First-principles data

DFT-PBEsol run on KVSe2 in R3m, #160 finished: net magnetic moment μ = 0.50 μB per atom
MACE-MPA-0 (machine-learned potential) run on Tl2CO3 in P63/mcm, #193 (remark: without LO-TO splitting) finished: highest phonon wavenumber at q = 0 (without LO–TO splitting) = 1284 cm⁻¹
MACE-MPA-0 (machine-learned potential) run on NiMn2SnO6 in R3, #146 (remark: not the ground state) finished: mean atomic volume = 11.1 Å³/atom
DFT (LDA) run on TiCr3Se6 in R3, #146 (remark: doubtful: the average over energy may be far from the value at the Fermi level itself, and can even change the other way) finished: electronic DOS in a window of about ±0.2 eV centered on the Fermi energy = 0.480 states/eV per atom, DOS spin polarization near EF = -51.52 %